{"formula": "AlTeS", "sg": "P21/c", "xc": "DFT-PBEsol", "average volume per atom [Å³/atom]": 22.7}
{"formula": "MgPb3S4", "sg": "R-3m", "xc": "DFT-PBEsol", "average volume per atom [Å³/atom]": 23.6}